First-principles data

Within r²SCAN+rVV10, TiSb2O5 (space group C2/c) is found to have a cell volume per atom of 14.2 A^3/atom. Within r²SCAN, CoZn₃S₄ (space group P4̄3m) is found to have a cell volume per atom of 19.3 A^3/atom.